With HSE06, we obtain for Hf2ZrTiS8 (space group P-42m, tetragonal) (pressure: 5 GPa) a calculated band gap of 1.45 eV. With PET-OMat-S (machine-learned potential), we obtain for AuAg2CuIn12 (space group Pmm2, orthorhombic) (ε_biax = -1.6% in the (100) plane) a total energy per atom referenced to zero strain of 1.201 meV per atom and an average in-plane stress (tensile positive) of -0.491 GPa.